Calculated properties

GGA-PBE predicts that AlCuO2 [P4mm] has an E_form of -1.28 eV per atom.